r2SCAN gives a free-standing 2D crystal of SSeZr (remark: doubtful) an electron affinity χ of 5.08 eV.
WC predicts that a free-standing 2D crystal of Bi2SnTe4 (at the lattice parameters of GeBi2Te4) has an electron affinity χ of 4.10 eV.
LDA gives a free-standing 2D crystal of BSb (boron antimonide) (-1% in-plane biaxial strain) an electron affinity χ of 4.39 eV.
PBEsol gives a sheet of GeBi2Te4 (+3% biaxial strain in its plane) an electron affinity χ of 4.65 eV.
LDA predicts that a sheet of Sn2SSe3 (remark: doubtful) has an electron affinity χ of 5.51 eV.
HSEsol gives a sheet of BN (+2.25% biaxial strain in its plane) an electron affinity χ of 0.94 eV.
r2SCAN gives a free-standing 2D crystal of InS6Sb3 (remark: doubtful) an electron affinity χ of 4.64 eV.
BLYP gives a free-standing 2D crystal of SSeTi (+2.4% in-plane biaxial strain) (remark: doubtful) an electron affinity χ of 5.02 eV.
r2SCAN predicts that a sheet of GaNbO2Se2 (remark: doubtful) has an electron affinity χ of 4.30 eV.
PBEsol predicts that a sheet of MoWTe4 has an electron affinity χ of 3.67 eV.
PBEsol predicts that a sheet of CuI has an electron affinity χ of 2.75 eV.
LDA gives a free-standing 2D crystal of SnS2 (tin disulfide) an electron affinity χ of 5.40 eV.